Calculated properties

| Crystal | System | Functional | Remark | Result |
|---|---|---|---|---|
| amorphous oxide of In and Zn in the atomic ratio 1:5 | O atom (of a hydroxyl; neighbours Zn at 1.92 Å (which has 4 O), Zn at 1.93 Å (3 O); H at 0.994 Å; 0.99 Å from the defect) at interstitial H (charge -1; as a hydroxyl; nearest metals Zn at 2.5 Å, Zn at 2.5 Å, Zn at 2.5 Å, Zn at 2.6 Å and Zn at 3.1 Å) | DFT (r2SCAN) | such values missed their lab check; a learned potential made the glass; it may ionize in a larger cell; metals trap two of the electrons, and in HSE06 such forms are almost never as stable as charge +1 | electric quadrupole coupling constant C_Q of the O-17 nucleus -4.90 MHz; electric field gradient asymmetry parameter 0.86 |
| amorphous In-Zn oxide (In:Zn = 2:1) | O atom (bonded to 3 In and 1 Zn; 3.81 Å from the defect) at an O vacancy holding one H (charge -1; as H on metal; the missing O was bonded to 3 In; nearest metals In at 1.9 Å, In at 2.0 Å, In at 2.7 Å, Zn at 3.0 Å and Zn at 3.1 Å) | HSE06 on r²SCAN geometries | such values missed their lab check; a learned potential made the glass; it may ionize in a larger cell; metals trap two of the electrons, and in HSE06 such forms are almost never as stable as charge +1 | electric quadrupole coupling constant C_Q of the O-17 nucleus 3.72 MHz |
| amorphous oxide of Ga and Zn in the atomic ratio 1:1 | O atom (bonded to 2 Ga and 1 Zn; 4.00 Å from the defect) at interstitial H (charge -1; as a hydroxyl; nearest metals Zn at 2.3 Å, Zn at 2.4 Å, Ga at 2.6 Å, Zn at 2.9 Å and Ga at 2.9 Å) | LAK on r²SCAN geometries | such values missed their lab check; a learned potential made the glass; metals trap two of the electrons; includes a lasting rearrangement of the glass | electric quadrupole coupling constant C_Q of the O-17 nucleus 5.90 MHz |
| amorphous indium gallium zinc oxide with an atomic ratio of In:Ga:Zn = 2:3:1 | O atom (bonded to 3 In; 2.91 Å from the defect) at interstitial H (charge +1; as a hydroxyl; nearest metals Ga at 2.5 Å, In at 2.7 Å, In at 2.9 Å, Zn at 3.1 Å and Ga at 3.1 Å) | HSE06 on r²SCAN geometries | such values missed their lab check; a learned potential made the glass | electric quadrupole coupling constant C_Q of the O-17 nucleus 5.00 MHz |